Calculated properties

| compound | theory | remark | LO phonon frequency at Γ [cm^-1] |
|---|---|---|---|
| scheelite strontium tungstate | PBE+U | the highest of several in any direction | 870 |